Calculated properties

GeRu4TiZn2 (#123) | HSEsol | V/N 13.2 Å^3/atom